{"formula": "gaseous MnCp(OH)⁻", "case": "quintet, anion of: (cyclopentadienyl)(hydroxo)manganese", "xc": "r2SCAN-D4//ωB97X-D3(BJ)", "spin-state splitting Eel(septet) − Eel(quintet) [eV]": 0.21}